Computed values

1. W monomer at a close-packed step on Cu(100): DFT (PBEsol) (remark: the same calculation in r2SCAN+rVV10 missed its lab check on metal adatoms; the adatom is metastable, as it's lower once it enters or rearranges the surface; functionals disagree on its spin) energy change on adsorbing a free atom at the step's foot (negative if bound) -5.001 eV